Calculations on a Ga atom (neighbours O at 1.86, 1.86 and 1.89 Å; H at 1.57 Å; nearest metal In at 2.97 Å; 1.57 Å from the defect) at an O vacancy holding one H (charge +1; as H on metal; the missing O was bonded to 2 In and 1 Ga; nearest metals Ga at 1.7 Å, In at 2.1 Å, Zn at 3.3 Å, In at 3.4 Å and In at 3.6 Å) in low-density a-InGaZnO4 model with ρ = 4.75 g·cm⁻³ with r2SCAN (remark: such values missed their lab check; a learned potential made the glass; includes a lasting rearrangement of the glass) yield a gallium-71 quadrupolar coupling C_Q of -17.9 MHz and an EFG asymmetry parameter η of 0.32.